Computed values

A Zn atom (bonded to 4 O at 1.94 to 2.05 Å) in am-InGaZnO4 (defect-free, melt-quenched sample 1) was studied in LAK on r²SCAN geometries (remark: such values missed their lab check; a learned potential made the glass), where its nuclear quadrupole coupling constant C_Q of ⁶⁷Zn equals -17.6 MHz.